Calculated properties

crystal; symmetry; theory; result
monoclinic Ba3Rh2In2; C2/m; r²SCAN+rVV10; "density 5.97 g/cm^3; energy above the lowest-energy combination of other phases 130 meV atom⁻¹; cohesive energy of the solid 3.71 eV per atom; Fermi-level density of states 0.59 per eV per atom"
cubic Hf3Ni3Sb4; I-43d; r²SCAN+rVV10; "density 10.87 g/cm^3; energy above the lowest-energy combination of other phases 25 meV atom⁻¹; cohesive energy of the solid 5.23 eV per atom"
orthorhombic HoB; Cmcm; optB86b-vdW; "density 8.37 g/cm^3; energy above the lowest-energy combination of other phases 63 meV atom⁻¹; Fermi-level density of states 0.67 per eV per atom"
Lu3ZrO; Pm-3m; r²SCAN+rVV10; "density 9.98 g/cm^3; energy above the lowest-energy combination of other phases 126 meV atom⁻¹; cohesive energy of the solid 5.70 eV per atom; Fermi-level density of states 0.86 per eV per atom"
MgHg2ZnSe4; I-4; r²SCAN+rVV10; "density 6.34 g/cm^3; energy above the lowest-energy combination of other phases 30 meV atom⁻¹; cohesive energy of the solid 2.65 eV per atom"
orthorhombic Cu4SnGe; Cmcm; r2SCAN meta-GGA; "density 8.57 g/cm^3; energy above the lowest-energy combination of other phases 34 meV atom⁻¹; cohesive energy of the solid 3.75 eV per atom; Fermi-level density of states 0.33 per eV per atom"
Ca3Ge2P4; P21/c; r2SCAN meta-GGA; "density 3.17 g/cm^3; energy above the lowest-energy combination of other phases -41 meV atom⁻¹; cohesive energy of the solid 4.00 eV per atom"
orthorhombic Ba2Sc2O5; Pbam; r2SCAN meta-GGA; "density 5.24 g/cm^3; energy above the lowest-energy combination of other phases 18 meV atom⁻¹; cohesive energy of the solid 6.34 eV per atom"
BaMg2P2; P-3m1; r2SCAN meta-GGA; "density 3.28 g/cm^3; energy above the lowest-energy combination of other phases -116 meV atom⁻¹; cohesive energy of the solid 3.58 eV per atom"
Ga4SnSb2Te; I-4; r²SCAN+rVV10; "density 5.50 g/cm^3; energy above the lowest-energy combination of other phases 26 meV atom⁻¹; cohesive energy of the solid 3.12 eV per atom"
half-Heusler MgPdSb; F-43m; r2SCAN meta-GGA; "density 6.72 g/cm^3; energy above the lowest-energy combination of other phases -52 meV atom⁻¹; cohesive energy of the solid 3.45 eV per atom; Fermi-level density of states 0.40 per eV per atom"
Re3Ni4; I4/mmm; r2SCAN meta-GGA; "density 15.35 g/cm^3; energy above the lowest-energy combination of other phases 141 meV atom⁻¹; cohesive energy of the solid 5.82 eV per atom; Fermi-level density of states 0.95 per eV per atom"